Calculated properties

Task: estimate the hybrid DFT (HSE06) result for TiIrPtAu (space group Pmmm, orthorhombic).
Answer: calculated bandgap 0.0 eV

Experiment gives unstrained MgTe (phase not stated) a band gap of 3.49 eV.
Q: What does HSE06+D3(BJ) give for magnesium telluride (space group R-3m, rhombohedral) (-1% uniaxial strain along [11-20])?
A: The calculated bandgap is 2.8 eV.